Calculated properties

(010)-oriented AlBiTe$_{3}$ surface (No. 11), t$_{film}$ = 8.3 Å / MS0 / electron affinity (EA): 4.17 eV
Ca4BiTe2I (I4/mmm), (100) surface, 12.7 Å film / r²SCAN / electron affinity (EA): 2.68 eV
(11-20)-oriented AlGa$_{3}$PSb$_{3}$ surface (No. 156), t$_{film}$ = 8.4 Å / GGA-PBEsol / electron affinity (EA): 3.99 eV
(001)-oriented SnMnCs$_{2}$Te$_{4}$ surface (No. 70), t$_{film}$ = 19.0 Å / HISS / electron affinity (EA): 3.23 eV